compound; space group; system; functional; remark; result
Mo2SiP; Pmc2_1; superlattice with a 1 + 1 repeat; PET-OMAD-S (machine-learned potential); -; formation energy -0.50 eV/atom
Ti4Cu3Ni3; Cmme; superlattice with a 2 + 2 repeat; HSE; -; calculated bandgap 0.00 eV
VFe2Ni2; C2/m; -; vdW-DF2; "not the ground state; doubtful"; calculated bandgap 0.00 eV
Co2PtPdCu2; P-4m2; -; r²SCAN; -; "mean density of states in a window of roughly ±0.4 eV centred on E_F 1.234 states/eV per atom; spin polarisation near the Fermi level -80.14 %; highest spin magnetic moment among all atomic sites 2.120 μ_B"